Relaxed structures from a DFT study of the etch step (*Br)(*Sb)GaBr2 → the surface without it + GaBr3(g) (GaBr3 leaving; once the site has reacted with 3 Br2) on bare GaSb(110)

They can include metastable forms and reference structures, such as a clean host or a free molecule. Learned potentials proposed many of the starting structures, and made any amorphous part.

A slab (Br2Ga30Sb30), relaxed in r2SCAN+rVV10 with the first 24 atoms held:
62
Lattice="12.9496 0 0 0 12.209 0 0 0 22.5" pbc="T T F"
Sb 2.157 4.775 6.002
Sb 6.475 4.777 6
Sb 10.793 4.775 6.002
Sb 2.159 10.876 6
Sb 6.475 10.875 6
Sb 10.791 10.876 6
Ga 0 3.484 6.759
Ga 4.317 3.487 6.758
Ga 8.633 3.487 6.758
Ga 0 9.585 6.756
Ga 4.316 9.586 6.758
Ga 8.633 9.586 6.758
Sb 0 1.48 8.437
Sb 4.318 1.482 8.436
Sb 8.632 1.482 8.436
Ga 2.156 6.043 8.356
Ga 6.475 6.041 8.355
Ga 10.794 6.043 8.356
Sb 0 7.59 8.443
Sb 4.316 7.584 8.438
Sb 8.634 7.584 8.438
Ga 2.16 12.147 8.351
Ga 6.475 12.145 8.352
Ga 10.789 12.147 8.351
Sb 6.467 4.535 10.524
Ga 0.009 3.018 10.602
Ga 4.293 3.017 10.594
Ga 8.647 3.028 10.583
Sb 2.157 4.575 10.588
Sb 10.801 4.564 10.587
Ga 0.004 9.138 10.595
Ga 4.31 9.151 10.591
Ga 8.634 9.151 10.589
Sb 2.155 10.698 10.597
Sb 6.472 10.701 10.609
Sb 10.8 10.686 10.584
Ga 6.455 6.113 12.634
Sb 8.644 1.447 12.72
Sb 0.006 7.566 12.733
Sb 4.283 7.598 12.745
Sb 8.642 7.577 12.728
Sb 0.017 1.487 12.772
Sb 4.316 1.535 12.77
Ga 2.153 6 12.841
Ga 10.796 6.029 12.812
Ga 2.188 12.147 12.849
Ga 10.82 12.126 12.831
Ga 6.436 12.15 12.872
Ga 8.846 3.41 14.42
Ga 0.005 9.572 14.409
Ga 8.611 9.561 14.428
Ga 0.022 3.493 14.466
Ga 4.319 9.586 14.455
Sb 6.421 4.441 14.693
Ga 4.043 3.08 14.915
Sb 2.126 4.843 15.23
Sb 10.839 4.836 15.229
Sb 10.786 10.842 15.17
Sb 2.146 10.867 15.195
Sb 6.482 10.871 15.21
Br 6.66 6.264 16.456
Br 4.295 1.717 16.804

A slab (Br2Ga30Sb30), relaxed in r2SCAN+rVV10 with the first 24 atoms held:
62
Lattice="12.9496 0 0 0 12.209 0 0 0 25" pbc="T T F"
Sb 2.157 4.775 6.002
Sb 6.475 4.777 6
Sb 10.793 4.775 6.002
Sb 2.159 10.876 6
Sb 6.475 10.875 6.001
Sb 10.791 10.876 6
Ga 0 3.484 6.759
Ga 4.317 3.487 6.758
Ga 8.633 3.487 6.758
Ga 0 9.585 6.756
Ga 4.316 9.586 6.758
Ga 8.633 9.586 6.758
Sb 0 1.48 8.437
Sb 4.318 1.482 8.436
Sb 8.632 1.482 8.436
Ga 2.156 6.043 8.356
Ga 6.475 6.041 8.355
Ga 10.794 6.043 8.356
Sb 0 7.59 8.443
Sb 4.316 7.584 8.438
Sb 8.634 7.584 8.438
Ga 2.16 12.147 8.351
Ga 6.475 12.145 8.352
Ga 10.789 12.147 8.351
Sb 6.467 4.533 10.523
Ga 0.009 3.017 10.602
Ga 4.293 3.017 10.594
Ga 8.647 3.026 10.583
Sb 2.156 4.575 10.587
Sb 10.801 4.564 10.587
Ga 0.004 9.138 10.596
Ga 4.311 9.15 10.593
Ga 8.633 9.15 10.59
Sb 2.155 10.698 10.597
Sb 6.472 10.701 10.609
Sb 10.799 10.686 10.584
Ga 6.454 6.108 12.634
Sb 8.643 1.449 12.722
Sb 0.005 7.567 12.733
Sb 4.282 7.595 12.745
Sb 8.641 7.574 12.729
Sb 0.016 1.487 12.774
Sb 4.315 1.535 12.77
Ga 2.151 6.001 12.84
Ga 10.795 6.03 12.811
Ga 2.187 12.148 12.849
Ga 10.818 12.126 12.832
Ga 6.436 12.151 12.873
Ga 8.849 3.412 14.424
Ga 0.003 9.572 14.409
Ga 8.609 9.559 14.427
Ga 0.023 3.495 14.467
Ga 4.32 9.582 14.454
Sb 6.423 4.441 14.697
Ga 4.041 3.081 14.914
Sb 2.127 4.846 15.23
Sb 10.842 4.838 15.23
Sb 10.783 10.84 15.171
Sb 2.147 10.864 15.194
Sb 6.48 10.87 15.21
Br 6.644 6.269 16.458
Br 4.29 1.717 16.802

A slab (Br4Ga30Sb30), relaxed in r2SCAN+rVV10 with the first 24 atoms held:
64
Lattice="12.9496 0 0 0 12.209 0 0 0 25" pbc="T T F"
Sb 2.157 4.775 6.002
Sb 6.475 4.777 6
Sb 10.793 4.775 6.002
Sb 2.159 10.876 6
Sb 6.475 10.875 6.001
Sb 10.791 10.876 6
Ga 0 3.484 6.759
Ga 4.317 3.487 6.758
Ga 8.633 3.487 6.758
Ga 0 9.585 6.756
Ga 4.316 9.586 6.758
Ga 8.633 9.586 6.758
Sb 0 1.48 8.437
Sb 4.318 1.482 8.436
Sb 8.632 1.482 8.436
Ga 2.156 6.043 8.356
Ga 6.475 6.041 8.355
Ga 10.794 6.043 8.356
Sb 0 7.59 8.443
Sb 4.316 7.584 8.438
Sb 8.634 7.584 8.438
Ga 2.16 12.147 8.351
Ga 6.475 12.145 8.352
Ga 10.789 12.147 8.351
Sb 2.191 4.509 10.522
Sb 6.441 4.509 10.522
Ga 8.636 3.018 10.601
Ga 12.947 3.017 10.601
Sb 10.792 4.554 10.589
Ga 0.023 9.159 10.587
Ga 4.317 9.184 10.57
Ga 8.61 9.156 10.582
Sb 2.172 10.744 10.628
Sb 6.463 10.743 10.63
Sb 10.79 10.669 10.577
Ga 4.316 2.905 10.661
Ga 2.196 6.093 12.619
Ga 6.437 6.095 12.618
Sb 0.015 1.401 12.725
Sb 8.618 1.402 12.725
Sb 0.001 7.564 12.708
Sb 4.316 7.645 12.742
Sb 8.632 7.564 12.705
Ga 10.792 6.019 12.808
Ga 10.791 12.061 12.846
Ga 2.328 0.033 12.886
Ga 6.306 0.032 12.889
Sb 4.316 1.811 13.035
Ga 8.837 3.338 14.435
Ga 12.748 3.336 14.436
Ga 0.04 9.519 14.438
Ga 8.591 9.516 14.437
Ga 4.315 9.611 14.487
Sb 2.131 4.592 14.843
Sb 6.506 4.595 14.843
Sb 10.79 10.771 15.188
Sb 2.146 10.882 15.197
Sb 6.486 10.881 15.197
Sb 10.792 4.846 15.268
Ga 4.319 3.954 16.336
Br 1.207 6.523 16.276
Br 7.429 6.526 16.275
Br 4.32 1.704 16.876
Br 4.318 5.33 18.174

A slab (Br6Ga30Sb30), relaxed in r2SCAN+rVV10 with the first 24 atoms held:
66
Lattice="12.9496 0 0 0 12.209 0 0 0 25" pbc="T T F"
Sb 2.157 4.775 6.002
Sb 6.475 4.777 6
Sb 10.793 4.775 6.002
Sb 2.159 10.876 6
Sb 6.475 10.875 6
Sb 10.791 10.876 6
Ga 0 3.484 6.759
Ga 4.317 3.487 6.758
Ga 8.633 3.487 6.758
Ga 0 9.585 6.756
Ga 4.316 9.586 6.758
Ga 8.633 9.586 6.758
Sb 0 1.48 8.437
Sb 4.318 1.482 8.436
Sb 8.632 1.482 8.436
Ga 2.156 6.043 8.356
Ga 6.475 6.041 8.355
Ga 10.794 6.043 8.356
Sb 0 7.59 8.443
Sb 4.316 7.584 8.438
Sb 8.634 7.584 8.438
Ga 2.16 12.147 8.351
Ga 6.475 12.145 8.352
Ga 10.789 12.147 8.351
Sb 2.193 4.477 10.541
Sb 6.483 4.471 10.489
Ga 4.331 9.219 10.54
Ga 12.936 9.23 10.527
Ga 8.647 2.942 10.627
Ga 12.918 3.001 10.627
Sb 10.76 4.529 10.566
Ga 8.608 9.166 10.576
Sb 10.762 10.722 10.618
Sb 2.165 10.763 10.649
Sb 6.474 10.755 10.617
Ga 4.347 2.899 10.679
Ga 2.215 6.2 12.533
Sb 12.88 7.506 12.51
Sb 4.459 7.556 12.602
Ga 6.547 5.919 12.661
Sb 8.616 7.573 12.677
Ga 2.276 0.231 12.817
Sb 8.635 1.427 12.832
Sb 12.893 1.523 12.836
Ga 10.716 5.967 12.79
Ga 6.347 0.031 12.867
Ga 10.817 12.034 12.968
Sb 4.376 1.823 13.077
Ga 8.506 3.526 14.418
Ga 4.647 9.401 14.412
Ga 8.639 9.446 14.5
Ga 12.864 9.045 14.577
Sb 2.205 10.433 14.625
Ga 12.6 3.385 14.702
Sb 6.132 4.565 14.914
Sb 1.813 4.948 14.877
Sb 10.553 4.914 15.231
Sb 6.562 10.908 15.227
Sb 10.868 10.637 15.304
Br 7.025 6.696 16.187
Br 0.758 7.053 16.207
Br 0.312 2.219 16.891
Br 2.187 11.141 17.039
Br 4.16 2.157 17.141
Ga 2.376 3.598 17.157
Br 2.149 4.886 19.027

A slab (Br3Ga29Sb30), relaxed in r2SCAN+rVV10 with the first 24 atoms held:
62
Lattice="12.9496 0 0 0 12.209 0 0 0 25" pbc="T T F"
Sb 2.157 4.775 6.002
Sb 6.475 4.777 6
Sb 10.793 4.775 6.002
Sb 2.159 10.876 6
Sb 6.475 10.875 6.001
Sb 10.791 10.876 6
Ga 0 3.484 6.759
Ga 4.317 3.487 6.758
Ga 8.633 3.487 6.758
Ga 0 9.585 6.756
Ga 4.316 9.586 6.758
Ga 8.633 9.586 6.758
Sb 0 1.48 8.437
Sb 4.318 1.482 8.436
Sb 8.632 1.482 8.436
Ga 2.156 6.043 8.356
Ga 6.475 6.041 8.355
Ga 10.794 6.043 8.356
Sb 0 7.59 8.443
Sb 4.316 7.584 8.438
Sb 8.634 7.584 8.438
Ga 2.16 12.147 8.351
Ga 6.475 12.145 8.352
Ga 10.789 12.147 8.351
Sb 2.193 4.502 10.549
Sb 6.473 4.49 10.516
Ga 12.934 9.223 10.528
Ga 8.648 2.964 10.624
Ga 12.936 3.008 10.617
Sb 10.775 4.541 10.575
Ga 4.338 9.176 10.569
Ga 8.61 9.159 10.585
Sb 2.176 10.725 10.58
Sb 6.469 10.74 10.621
Sb 10.766 10.719 10.618
Ga 4.336 2.91 10.68
Sb 12.925 7.548 12.542
Ga 2.297 0.169 12.691
Ga 2.131 6.046 12.689
Ga 6.484 5.952 12.696
Sb 4.345 7.54 12.665
Sb 8.597 7.559 12.69
Sb 8.644 1.422 12.812
Sb 12.931 1.494 12.822
Ga 10.755 6.026 12.778
Ga 6.347 0.033 12.859
Ga 10.821 12.038 12.963
Sb 4.348 1.795 13.07
Ga 8.607 3.517 14.393
Ga 12.778 3.583 14.421
Ga 4.626 9.428 14.441
Ga 8.645 9.442 14.494
Ga 12.875 9.061 14.639
Sb 2.197 10.516 14.617
Sb 6.243 4.547 14.954
Sb 2.051 4.856 15.066
Sb 10.671 4.886 15.208
Sb 6.577 10.91 15.219
Sb 10.855 10.65 15.308
Br 7.153 6.65 16.244
Br 0.833 7.036 16.222
Br 2.136 12.038 16.641

A slab (Br3Ga29Sb30), relaxed in r2SCAN+rVV10 with the first 24 atoms held:
62
Lattice="12.9496 0 0 0 12.209 0 0 0 25" pbc="T T F"
Sb 2.157 4.775 6.002
Sb 6.475 4.777 6
Sb 10.793 4.775 6.002
Sb 2.159 10.876 6
Sb 6.475 10.875 6.001
Sb 10.791 10.876 6
Ga 0 3.484 6.759
Ga 4.317 3.487 6.758
Ga 8.633 3.487 6.758
Ga 0 9.585 6.756
Ga 4.316 9.586 6.758
Ga 8.633 9.586 6.758
Sb 0 1.48 8.437
Sb 4.318 1.482 8.436
Sb 8.632 1.482 8.436
Ga 2.156 6.043 8.356
Ga 6.475 6.041 8.355
Ga 10.794 6.043 8.356
Sb 0 7.59 8.443
Sb 4.316 7.584 8.438
Sb 8.634 7.584 8.438
Ga 2.16 12.147 8.351
Ga 6.475 12.145 8.352
Ga 10.789 12.147 8.351
Sb 2.135 4.548 10.52
Sb 2.185 10.628 10.511
Ga 4.283 3.024 10.588
Ga 8.637 2.998 10.612
Ga 12.911 3.003 10.596
Sb 6.475 4.53 10.562
Sb 10.782 4.57 10.592
Ga 0.024 9.084 10.635
Ga 4.375 9.133 10.605
Ga 8.622 9.191 10.568
Sb 10.813 10.659 10.591
Sb 6.453 10.797 10.682
Ga 2.12 0.023 12.589
Sb 12.815 1.355 12.687
Ga 6.632 6.03 12.734
Sb 4.406 7.496 12.72
Sb 8.744 7.595 12.658
Sb 8.633 1.512 12.824
Ga 2.287 5.847 12.821
Ga 10.916 6.034 12.825
Sb 0.16 7.52 12.78
Sb 4.085 1.766 12.902
Ga 10.676 11.973 12.906
Ga 6.354 0.103 13.007
Ga 0.272 3.339 14.316
Ga 9.034 3.574 14.433
Ga 4.511 9.474 14.413
Ga 8.59 9.388 14.545
Sb 2.835 3.886 14.641
Sb 2.097 10.537 14.63
Ga 12.75 9.077 14.907
Sb 6.77 4.769 15.084
Sb 11.199 4.795 15.205
Sb 10.742 10.747 15.276
Sb 6.501 10.873 15.272
Br 7.814 6.868 16.268
Br 2.335 0.064 16.468
Br 0.273 7.72 16.77
